With r2SCAN+Gutzwiller, we obtain for Zr2VC3 in Immm a mass enhancement by the Gutzwiller approximation of 1.06, an electronic heat capacity coefficient γ by the Gutzwiller approximation, per formula unit of 5.6 mJ/(mol K²) and a root-mean-square local moment along one axis by the Gutzwiller approximation, on the most magnetic site of 1.67 μB.
With DFT-r2SCAN, we obtain for BaLaF5 in P4/nmm a volume of 15.5 Å³ per atom.
Calculations on Ni5Si in Cmmm with r2SCAN+rVV10 yield a density of 8.59 g/cm³, an energy above competing phases of 29 meV/atom, a cohesive energy of 5.17 eV/atom and a states at Fermi level of 0.82 per eV per atom.
Calculations on Ba8Y4CuMo3O24 in I4/m with r2SCAN+U+rVV10 yield a volume of 14.7 Å³ per atom.
Calculations on Tc2Si in I4/mmm with the RPA on the bulk modulus (on r2SCAN's orbitals) yield a bulk modulus by the RPA of 283.1 GPa.
Calculations on CaIn2F4 in I4/mmm with rev-vdW-DF2 yield an exfoliation energy of 20.4 meV/Å², a depth of a free layer's highest filled level below the vacuum's of 5.32 eV, a net moment of a free layer of 0 μB per nm², a theoretical excess of a free layer's least direct gap over its band gap of 0.69 eV and a theoretical excess of a free layer's band gap over the crystal's of 0.73 eV.
Calculations on Zr2CoCuSn2 in I-42d (double counting: fixed, bands: pbesol, kelvin: 600) with PBEsol+DMFT at 600 K with a fixed double counting yield a magnetic ions' share of the states at the poorer edge of the gap by DMFT, taken as 0 if there is no gap or a wide band sets it of 0.00 %.
Calculations on TlYSe2 in R-3m with r2SCAN+rVV10 yield a net magnetic moment of 0.00 μB per atom.
Calculations on Ba3CrO6 in Cmc2_1 with r2SCAN+U yield a net magnetic moment of 0.00 μB per atom.
Calculations on mullite-type Bi2Fe2Al2O9 with r2SCAN+U yield a volume of 12.7 Å³ per atom.
With DFT-r2SCAN, we obtain for PbHg2O4 in C2/m a shear modulus of 33 GPa and a Young's modulus of 88 GPa.
Calculations on a (0001)-oriented ordered Na0.75Li0.25S surface in P-6m2 with r2SCAN+rVV10 yield a surface energy of 0.47 J/m².